Calculations on CoCuAl₂ (space group P4/mmm) with DFT (PBE) yield a near-Fermi-level density of states (DOS, window half-width ≈ 0.2 eV) of 0.484 states/eV per atom and an avg. Fermi velocity vF of 4.358 10⁵ m/s.